LDA run on Ca₆ZnAl intermetallic (space group C2/m) finished: density of states within about 0.4 eV of the Fermi level = 0.906 states/eV per atom
r²SCAN+D3(BJ)-ATM run on Y4Zn3Sn (space group R-3m) finished: density of states within about 0.4 eV of the Fermi level = 0.595 states/eV per atom
HISS run on La₃Pd₃Ag₃Al₅Ga (space group P1), middle pair finished: density of states within about 0.4 eV of the Fermi level = 0.501 states/eV per atom
LDA run on barium indium oxide (Ba₆In₂O) (space group P2₁/c) finished: density of states within about 0.4 eV of the Fermi level = 0.924 states/eV per atom
vdW-DF-cx run on magnesium ruthenium cobalt antimonide (Mg₂RuCoSb₂) (space group C2/c), neutral Ru(Sb) center, 24-atom cell finished: density of states within about 0.4 eV of the Fermi level = 0.666 states/eV per atom, spin polarisation near the Fermi level = -1.93 %, net spin moment of the cell = 3.054 μB, largest spin moment on one atom = 0.782 μB
r²SCAN+SOC run on VRh intermetallic (space group P4/mmm), Zr(V) center, 1 in 16 finished: density of states within about 0.4 eV of the Fermi level = 1.017 states/eV per atom
r²SCAN+SOC run on SnSTe (space group C2), neutral Sn-on-Te antisite (site 2 of 2), 24-atom cell (remark: doubtful: the average over energy may be far from the value at the Fermi level itself, and can even change the other way) finished: density of states within about 0.4 eV of the Fermi level = 0.188 states/eV per atom
LDA run on Pt₃TeSSe₄ (space group P3), neutral Pt(Se) center (site 2 of 2), 27-atom cell finished: density of states within about 0.4 eV of the Fermi level = 0.270 states/eV per atom
r²SCAN run on titanium aluminum nitride (Ti₅Al₂N₃) (space group R3̄m) finished: density of states within about 0.4 eV of the Fermi level = 0.440 states/eV per atom
HSEsol run on yttrium ruthenium phosphide (YRu₆P₄) (space group P6̄m2), neutral V(P) center (6-fold site), 33-atom cell (remark: doubtful: the average over energy may be far from the value at the Fermi level itself, and can even change the other way) finished: density of states within about 0.4 eV of the Fermi level = 0.354 states/eV per atom
r²SCAN+D3(BJ) run on titanium indium sulfide (Ti₃InS₆) (space group R3̄), neutral V(Ti) center (site 1 of 2), 40-atom cell (remark: doubtful: it relaxed to a cell whose proportions differ from the given one's by over 8%) finished: density of states within about 0.4 eV of the Fermi level = 0.406 states/eV per atom
LDA run on barium calcium technetium oxide (Ba₂CaTcO₆) (space group I4/m) finished: density of states within about 0.4 eV of the Fermi level = 0.496 states/eV per atom
GGA-PBEsol run on palladium germanide (Pd₃Ge₄) (space group R3̄m), Co(Pd) center (next to 7 Ge and 1 Pd), 1 in 12 finished: density of states within about 0.4 eV of the Fermi level = 0.384 states/eV per atom
HISS run on Ag5Cu3 (space group Pmm2) finished: density of states within about 0.4 eV of the Fermi level = 0.220 states/eV per atom
r²SCAN run on TiCuAl₄ intermetallic (space group I4/mmm), Zr(Ti) center, 1 in 4 finished: density of states within about 0.4 eV of the Fermi level = 0.742 states/eV per atom
HSE run on lanthanum tin selenide (LaSnSe) (space group I4/mmm), neutral V(Sn) center, 30-atom cell finished: density of states within about 0.4 eV of the Fermi level = 0.411 states/eV per atom
optB88-vdW run on palladium nickel germanide (PdNiGe) (space group P4/nmm) finished: density of states within about 0.4 eV of the Fermi level = 0.228 states/eV per atom
GGA-PBEsol run on Sr₅MgZn₂ intermetallic (space group Fmmm), Ba(Sr) center (9-fold site), 1 in 20 finished: density of states within about 0.4 eV of the Fermi level = 1.135 states/eV per atom
GGA-PBEsol run on Sc₈Hf₂Zr intermetallic (space group P1̄), Ta(Sc) center (next to 2 Hf, 9 Sc and 1 Zr), 1 in 24 finished: density of states within about 0.4 eV of the Fermi level = 1.472 states/eV per atom
HSE run on SrMo2Si2C (space group P4/mmm), neutral Si vacancy, 24-atom cell finished: density of states within about 0.4 eV of the Fermi level = 0.316 states/eV per atom
HSE run on Ti5In3 (space group P63/mcm), Mg substituting for In, 1 in 12 finished: density of states within about 0.4 eV of the Fermi level = 0.795 states/eV per atom
r²SCAN+rVV10 run on Ge₂SSe (space group P3m1) finished: density of states within about 0.4 eV of the Fermi level = 0.045 states/eV per atom
r²SCAN run on Mg₃Hf₂ intermetallic (space group R3̄m) finished: density of states within about 0.4 eV of the Fermi level = 0.581 states/eV per atom
LDA run on Cu₃AsSe₄ (space group P4̄3m), P(Se) center, 12.5% P finished: density of states within about 0.4 eV of the Fermi level = 0.457 states/eV per atom